Calculated properties

- subsurface interstitial S under the Ni-terminated δ-Ni2Si(100) surface, axes b < a < c, 1.9 S atoms/nm², most stable site up to 2.15 Å deep: BEEF-vdW on rescaled rev-vdW-DF2 geometries (remark: the same calculation in rev-vdW-DF2 missed its lab check on pure metals; the clean slab may be magnetic; a host atom moved far off its site) absorption energy (S taken from gaseous H2S minus H2, negative if exothermic) 1.24 eV
- subsurface interstitial N under the Mo/Si-terminated tetragonal MoSi2(110) surface, 1.9 N atoms/nm², most stable site 2.15 to 4.3 Å deep: rev-vdW-DF2 (remark: this method missed its lab check on pure metals) absorption energy (N taken from gaseous NH3 minus 3/2 H2, negative if exothermic) 3.19 eV, energy relative to N on the surface 3.63 eV
- subsurface interstitial P under the Al/Ni-terminated NiAl(110) surface, 1.4 P atoms/nm², most stable site 2.15 to 4.3 Å deep: rev-vdW-DF2 (remark: this method missed its lab check on pure metals; a host atom moved far off its site; metastable, as a structure with a displaced host atom lies lower) absorption energy (P taken from gaseous PH3 minus 3/2 H2, negative if exothermic) 2.71 eV, energy relative to P on the surface 3.75 eV
- interstitial chlorine just below the ruthenium (10-10) surface, most stable subsurface site at depths of 2.15 to 4.3 Å, 1.4 Cl per nm²: RPBE on rescaled rev-vdW-DF2 geometries (remark: the same calculation in rev-vdW-DF2 missed its lab check on pure metals; metastable, as a structure with a displaced host atom lies over 1 eV lower) absorption energy (Cl taken from gaseous HCl minus ½ H2, negative if exothermic) 7.53 eV, energy relative to Cl on the surface 8.78 eV
- subsurface interstitial F under the Al-terminated θ-CuAl2(001) surface, 1.4 F atoms/nm², most stable site up to 2.15 Å deep: BEEF-vdW on rescaled rev-vdW-DF2 geometries (remark: the same calculation in rev-vdW-DF2 missed its lab check on pure metals) absorption energy (F taken from gaseous HF minus ½ H2, negative if exothermic) -0.18 eV
- subsurface H interstitial in N-terminated ε-TaN(10-11), 1.2 × 10¹⁴ H atoms/cm², most stable position down to a depth of 2.15 Å: BEEF-vdW on rescaled rev-vdW-DF2 geometries (remark: the same calculation in rev-vdW-DF2 missed its lab check on pure metals) absorption energy (H taken from gaseous ½ H2, negative if exothermic) 0.56 eV, energy relative to H on the surface 1.39 eV
- subsurface C_i in Al3Ti(110) (Al termination), most stable subsurface site at depths of 2.15 to 5 Å, 1.4 C per nm²: BEEF-vdW on rescaled rev-vdW-DF2 geometries (remark: the same calculation in rev-vdW-DF2 missed its lab check on pure metals) absorption energy (C taken from gaseous CH4 minus 2 H2, negative if exothermic) 1.64 eV, energy relative to C on the surface -0.65 eV
- interstitial phosphorus just below the rhodium (111) surface, most stable subsurface site at depths of 2.15 to 4.3 Å, 1.8 P per nm²: rev-vdW-DF2 (remark: this method missed its lab check on pure metals) absorption energy (P taken from gaseous PH3 minus 3/2 H2, negative if exothermic) 0.75 eV, energy relative to P on the surface 3.05 eV
- subsurface P_i in ScSi(010) (Sc termination), b > a > c, P at 1.7 atoms nm⁻², most stable site, depth 2.15 to 4.3 Å: BEEF-vdW on rescaled rev-vdW-DF2 geometries (remark: the same calculation in rev-vdW-DF2 missed its lab check on pure metals) absorption energy (P taken from gaseous PH3 minus 3/2 H2, negative if exothermic) 1.18 eV, energy relative to P on the surface 3.06 eV
- subsurface interstitial H under the Si-terminated ZrSi2(021) surface, axes c < a < b, 1.6 H atoms/nm², most stable site up to 2.58 Å deep: rev-vdW-DF2 (remark: this method missed its lab check on pure metals) absorption energy (H taken from gaseous ½ H2, negative if exothermic) 0.34 eV, energy relative to H on the surface 0.82 eV
- ferromagnetic Ni(100) with subsurface interstitial Si, most stable subsurface site at depths of 2.15 to 4.3 Å, 1.8 Si per nm²: BEEF-vdW on rescaled rev-vdW-DF2 geometries (remark: the same calculation in rev-vdW-DF2 missed its lab check on pure metals; metastable, as a structure with a displaced host atom lies over 1 eV lower) absorption energy (Si taken from solid Si, negative if exothermic) 1.81 eV, energy relative to Si on the surface 2.86 eV
- subsurface S_i at the Si-terminated MnP-type RhSi(011) surface, a, b, c labelled so that b < a < c, 1.3 S atoms per square nanometre, most stable site 2.15 to 4.3 Å beneath the surface: RPBE on rescaled rev-vdW-DF2 geometries (remark: the same calculation in rev-vdW-DF2 missed its lab check on pure metals; a whole plane shifted sideways, so it may depend on the slab's size) absorption energy (S taken from gaseous H2S minus H2, negative if exothermic) 3.21 eV, energy relative to S on the surface 3.73 eV
- subsurface interstitial P under the Si-terminated Mo3Si(110) surface, 1.5 P atoms/nm², most stable site up to 2.15 Å deep: BEEF-vdW on rescaled rev-vdW-DF2 geometries (remark: the same calculation in rev-vdW-DF2 missed its lab check on pure metals; a host atom moved far off its site; metastable, as a structure with a displaced host atom lies lower) absorption energy (P taken from gaseous PH3 minus 3/2 H2, negative if exothermic) 1.66 eV, energy relative to P on the surface 2.88 eV
- subsurface interstitial O under the Si/Ti-terminated TiSi(210) surface, axes b < c < a, 1.0 O atoms/nm², most stable site up to 2.15 Å deep: BEEF-vdW on rescaled rev-vdW-DF2 geometries (remark: the same calculation in rev-vdW-DF2 missed its lab check on pure metals; a host atom moved far off its site) absorption energy (O taken from gaseous H2O minus H2, negative if exothermic) 0.06 eV, energy relative to O on the surface 1.56 eV
- atomic boron occupying a subsurface interstice of the stepped Ir(211) facet, 1.4 × 10¹⁴ B atoms/cm², most stable position down to a depth of 2.15 Å: BEEF-vdW on rescaled rev-vdW-DF2 geometries (remark: the same calculation in rev-vdW-DF2 missed its lab check on pure metals) absorption energy (B taken from gaseous BH3 minus 3/2 H2, negative if exothermic) -0.87 eV, energy relative to B on the surface 1.03 eV